formula & space group & method & states at the Fermi level [per eV per atom] \\
\hline
Ir$_3$NiHf$_2$Si$_4$ & P-4m2 & r²SCAN & 0.45 \\
FeNb$_4$Ge & P4/mcc & r²SCAN & 0.80 \\
ordered Sr$_{0.5}$Ca$_{0.5}$Zn & P4/mmm & r²SCAN & 0.60 \\
Ga$_{16}$Fe$_3$Y$_4$ & P4/mmm & r²SCAN & 0.31 \\
Sc5Hf & Amm2 & r²SCAN & 1.10 \\
ZnPd$_3$Ti$_2$ & P4mm & r²SCAN & 0.56 \\
Sc4Pb2N & I4/mmm & r²SCAN & 0.65 \\
Ag$_4$Mg$_2$LaCa & R-3m & r²SCAN & 0.53 \\